Computed values

## Fr2NpO2Br4 (P21/c)
r²SCAN+U results
magnetic moment: 0.00 Bohr magnetons per atom

## TaNi4Ag (F-43m)
r²SCAN results
density of states at the Fermi level with spin-orbit coupling: 0.63 per eV per atom